DFT results

amorphous multicomponent oxide with In, Ga and Zn cations in a mole ratio of 2:1:3, Ga atom (bonded to 4 O; 3.68 Å from the defect) at an O vacancy (charge +2; the missing O was bonded to 1 In, 1 Ga and 2 Zn; nearest metals Zn at 2.2 Å, Ga at 2.3 Å, Zn at 2.4 Å, In at 2.6 Å and Zn at 3.4 Å)
functional: r2SCAN
remark: such values missed their lab check; a learned potential made the glass
⁷¹Ga QCC (C_Q): 19.6 MHz
EFG asymmetry parameter η: 0.46

amorphous Ga-Zn oxide (Ga:Zn = 2:1), Ga atom (bonded to 4 O; 3.49 Å from the defect) at an O vacancy (charge +2; the missing O was bonded to 2 Ga and 1 Zn; nearest metals Zn at 2.2 Å, Ga at 2.7 Å, Ga at 3.3 Å, Ga at 3.5 Å and Zn at 3.5 Å)
functional: r2SCAN
remark: such values missed their lab check; a learned potential made the glass; the sign means little, as η is near 1
⁷¹Ga QCC (C_Q): 14.7 MHz
EFG asymmetry parameter η: 0.92

amorphous multicomponent oxide with In, Ga and Zn cations in a mole ratio of 3:2:1, Ga atom (bonded to 4 O; 3.96 Å from the defect) at interstitial H (charge -1; as H on metal; nearest metals Zn at 1.6 Å, In at 1.9 Å, In at 2.8 Å, Ga at 3.1 Å and In at 3.4 Å)
functional: HSE06 on r²SCAN geometries
remark: such values missed their lab check; a learned potential made the glass; usually not the lowest form at this charge; includes a lasting rearrangement of the glass
⁷¹Ga QCC (C_Q): 17.3 MHz

amorphous multicomponent oxide with In, Ga and Zn cations in a mole ratio of 2:3:1, Ga atom (bonded to 4 O; 3.61 Å from the defect) at an O vacancy holding two H (charge 0; as two H on metals; the missing O was bonded to 1 In and 2 Ga; nearest metals In at 1.9 Å, Ga at 2.0 Å, Ga at 2.5 Å, Ga at 3.2 Å and Ga at 3.6 Å)
functional: LAK on r²SCAN geometries
remark: such values missed their lab check; a learned potential made the glass; includes a lasting rearrangement of the glass
⁷¹Ga QCC (C_Q): -15.1 MHz

amorphous Ga-Zn oxide (Ga:Zn = 1:1), Ga atom (bonded to 5 O; 3.71 Å from the defect) at an O vacancy (charge +2; the missing O was bonded to 2 Ga and 1 Zn; nearest metals Zn at 2.1 Å, Ga at 2.1 Å, Ga at 2.5 Å, Ga at 3.1 Å and Ga at 3.7 Å)
functional: r2SCAN
remark: such values missed their lab check; a learned potential made the glass; includes a lasting rearrangement of the glass
⁷¹Ga QCC (C_Q): -7.5 MHz
EFG asymmetry parameter η: 0.81

a-In-Ga-O (cation ratio In:Ga = 1:5), Ga atom (bonded to 4 O; 2.29 Å from the defect) at interstitial H (charge -1; as H on metal; nearest metals Ga at 1.6 Å, Ga at 2.3 Å, Ga at 2.4 Å, Ga at 2.9 Å and In at 3.2 Å)
functional: r2SCAN
remark: such values missed their lab check; a learned potential made the glass; usually not the lowest form at this charge
⁷¹Ga QCC (C_Q): -18.4 MHz
EFG asymmetry parameter η: 0.52

amorphous InGaZnO4 (cooled at 3 K/ps), Ga atom (bonded to 4 O at 1.81 to 1.96 Å), defect-free, quenched sample 6
functional: r2SCAN
remark: such values missed their lab check; a learned potential made the glass
⁷¹Ga QCC (C_Q): -25.9 MHz
EFG asymmetry parameter η: 0.46

a-In-Ga-O (cation ratio In:Ga = 1:2), Ga atom (bonded to 4 O; 3.30 Å from the defect) at an O vacancy holding one H (charge +1; as H on metal; the missing O was bonded to 1 In and 2 Ga; nearest metals Ga at 1.9 Å, In at 2.3 Å, Ga at 2.5 Å, Ga at 2.8 Å and Ga at 3.5 Å)
functional: HSE06 on r²SCAN geometries
remark: such values missed their lab check; a learned potential made the glass
⁷¹Ga QCC (C_Q): 28.4 MHz